Computed values

Task: estimate the PBEsol result for w-AlN with 6.25% Hf and 2.08% compensating vacancies on the cation sublattice (+3% biaxially strained (0001) film, disorder represented by a single Al₄₄Hf₃N₄₈ SQS, concerted polarization flip through the flat-layered hexagonal structure) (remark: not checked against measurements).
Answer: switching barrier 133.8 meV per formula unit, energy of the reversed state relative to the start, with the dopants left in place 1.2 meV per formula unit and spontaneous polarization (half the charge switched along c) 111.0 μC/cm²